Mo<sub>4</sub>TaTi<sub>3</sub> (Pmmm, #47) by r²SCAN (remark: doubtful) -> D(E) averaged from about 0.2 eV below to about 0.2 eV above E<sub>F</sub> 1.489 states/eV per atom
Nb4PdAg (Cmmm) by HISS+SOC -> D(E) averaged from about 0.2 eV below to about 0.2 eV above E<sub>F</sub> 0.493 states/eV per atom
Hf2WPd (P4/mmm), +4.5% uniaxial strain along [110], other dimensions held by BEEF-vdW -> D(E) averaged from about 0.2 eV below to about 0.2 eV above E<sub>F</sub> 0.757 states/eV per atom, avg. Fermi velocity v<sub>F</sub> 3.950 10⁵ m/s, E<sub>strained</sub> − E<sub>unstrained</sub> 27.47 meV/atom, tension-positive uniaxial stress 9.991 GPa
Sc2NiZn (Amm2) by GGA-PBEsol -> D(E) averaged from about 0.2 eV below to about 0.2 eV above E<sub>F</sub> 0.869 states/eV per atom, avg. Fermi velocity v<sub>F</sub> 2.491 10⁵ m/s
Zr2Ti3VO2 (Imm2) by HSE12s -> D(E) averaged from about 0.2 eV below to about 0.2 eV above E<sub>F</sub> 0.471 states/eV per atom
ScSn (Cmcm, #63) by LDA -> D(E) averaged from about 0.2 eV below to about 0.2 eV above E<sub>F</sub> 0.621 states/eV per atom, avg. Fermi velocity v<sub>F</sub> 4.073 10⁵ m/s
SrMg3La2 (P4/mmm) by HSE -> D(E) averaged from about 0.2 eV below to about 0.2 eV above E<sub>F</sub> 0.767 states/eV per atom
FeCo2Ga (Fm-3m), +2.4% biaxial strain in the (001) plane, other dimensions held by r²SCAN -> D(E) averaged from about 0.2 eV below to about 0.2 eV above E<sub>F</sub> 0.537 states/eV per atom, avg. Fermi velocity v<sub>F</sub> 4.008 10⁵ m/s, spin polarization near the Fermi level -32.28 %, maximum spin magnetic moment on a single atom 3.007 Bohr magnetons, E<sub>strained</sub> − E<sub>unstrained</sub> 16.95 meV/atom, mean in-plane normal stress in the tension-positive convention 9.005 GPa
CoNiZnZr (F-43m, #216) by MS-B86bl -> D(E) averaged from about 0.2 eV below to about 0.2 eV above E<sub>F</sub> 0.840 states/eV per atom, avg. Fermi velocity v<sub>F</sub> 2.987 10⁵ m/s
Au<sub>3</sub>CdMg<sub>2</sub>Zn<sub>2</sub> (Immm, #71) by HSE -> D(E) averaged from about 0.2 eV below to about 0.2 eV above E<sub>F</sub> 0.247 states/eV per atom
AlCu<sub>2</sub>InNi<sub>2</sub>Ti<sub>2</sub> (P-4m2, #115) by r²SCAN -> D(E) averaged from about 0.2 eV below to about 0.2 eV above E<sub>F</sub> 0.493 states/eV per atom
MgZnY (P-62m) by LDA -> D(E) averaged from about 0.2 eV below to about 0.2 eV above E<sub>F</sub> 0.978 states/eV per atom